Calculations on a neutral Mn vacancy (site 1 of 2) in bixbyite Mn2O3 [Ia-3, no. 206] (40-atom host supercell) with DFT-PBEsol yield a total spin moment per cell of 57 Bohr magnetons and a maximum spin magnetic moment on a single atom of 3.325 Bohr magnetons.
With SOGGA11, we obtain for Y substituting for Sc (next to 3 Ga, 1 Ni, 4 Ru and 6 Sc) in Sc4Ru2NiGa [R-3m] (1 in 16) a N(E) within ~0.4 eV of EF of 0.552 states/eV per atom.
With DFT (r2SCAN), we obtain for a neutral Sn-on-S antisite (next to 1 Cd and 5 Pb) in Pb6CdSnS8 [P2/m] (32-atom cell) a mean radial shift ⟨Δr⟩ of the defect's first neighbours (negative if inward) of 0.049 Å and a greatest distance moved by any host atom of 0.157 Å.
With DFT-PBEsol, we obtain for TaW6 [I4/mmm, no. 139] (remark: without LO-TO splitting) a highest Γ-point phonon frequency of 211 cm^-1.
With hybrid DFT (HSE06), we obtain for In5Al2Sb7 [P1] a calculated widest DOS gap near the Fermi level EF of 0.861 eV and a calculated occupied-unoccupied gap of 0.861 eV.
Calculations on Y3AlO [Pm-3m] with BEEF-vdW yield a N(E) within ~0.4 eV of EF of 0.598 states/eV per atom.
With DFT (LDA), we obtain for a slab model of the (001) surface of VPd (with a thickness of about 12 Å) a N(E) within ~0.2 eV of EF of 1.250 states/eV per atom.
Calculations on the (110) surface of HfPd2Ag [P4/mmm] (7.2 Å film) with HSE12s yield a calculated electronic band gap of 0.00 eV.
Calculations on a neutral In antisite on the S site (4-fold site) in Co4InS8 [F-43m, no. 216] (26-atom host supercell, chemical potentials taken from the elemental phases) with hybrid DFT (HSE06) (remark: doubtful: it includes the strain energy of another functional's geometry) yield a formation energy of 1.75 eV.
Calculations on SrMg5SeS5 [P1] with ωB97X yield a calculated electronic band gap of 8.72 eV.
Calculations on a Rh atom occupying a Cu lattice site in β-PdCu (1 in every 16 substituted) with MGGAC (remark: doubtful: the average over energy may be far from the value at the Fermi level itself, and can even change the other way) yield a N(E) within ~0.4 eV of EF of 0.825 states/eV per atom.
With SOGGA, we obtain for the (100) surface of AgInGeO4 [I-4] (10.8 Å film) a calculated Eg (direct) of 0.927 eV.
Calculations on a neutral Cu vacancy in ZrAuCu4 [F-43m, no. 216] (24-atom host supercell) with hybrid DFT (HSE06) yield a N(E) within ~0.4 eV of EF of 0.323 states/eV per atom.
Calculations on Ni8InSn2 [Immm, no. 71] with DFT-PBEsol yield a N(E) within ~0.4 eV of EF of 0.954 states/eV per atom, a VRH shear modulus G of 52.56 GPa, a VRH-averaged elastic modulus E of 142.7 GPa, a Poisson's ratio (Voigt–Reuss–Hill average) of 0.357, a vL (polycrystal) of 5.030 km/s and a vt (polycrystal) of 2.370 km/s.
With MACE-MPA-0 (machine-learned potential), we obtain for the (11-20) surface plane of Sc2TeS [P6_3/mmc, no. 194] (film 5.7 angstroms in thickness) a surface energy of 0.76 J/m^2.
Calculations on a sheet of Hf3TiS4Se4 [Pm] (1 layer) with r2SCAN+rVV10 yield a VBM depth below vacuum of 5.99 eV.
Calculations on a neutral Ti vacancy in Ti2Cu3Al [P63/mmc] (36-atom cell) with DFT (r2SCAN) yield a mean radial shift ⟨Δr⟩ of the defect's first neighbours (negative if inward) of -0.001 Å and a greatest distance moved by any host atom of 0.085 Å.
With DD-r2SCANH, we obtain for Ag2MnF6 [C2/m, no. 12] a calculated widest DOS gap near the Fermi level EF of 3.132 eV, a calculated occupied-unoccupied gap of 3.132 eV and a maximum spin magnetic moment on a single atom of 2.754 Bohr magnetons.
Calculations on the (0 0 1) surface plane of TlMnCl3 [Pnma, no. 62] (film 21.7 angstroms in thickness) with DFT (r2SCAN) yield an EA of 3.33 eV.
Calculations on the (010) surface of CdHgSe2 [Cm] (8.7 Å film) with HISS (remark: doubtful: it includes the strain energy of another functional's geometry) yield a surface energy of 0.27 J/m^2.
Calculations on Ga substituting for Ge (site 2 of 3) in TiGe3O8 [Pmmm] (1 in 9) with DFT (r2SCAN) yield a substitution energy of 1.24 eV.
With r2SCAN+rVV10, we obtain for a Ru atom occupying a Ta lattice site in Ta2O5 [Cmmm, no. 65] (1 in every 8 substituted) a total spin moment per cell of 3 Bohr magnetons.
Calculations on NbWPtAl5 [Pmm2] with DFT-PBEsol yield a N(E) within ~0.4 eV of EF of 0.438 states/eV per atom.
Calculations on a slab model of the (001) surface of Fe4Zn3 (~10 Å thick ({100} of the parent cubic lattice), outermost Zn replaced by Hg) with DFT (LDA) yield a workfunction of 4.68 eV.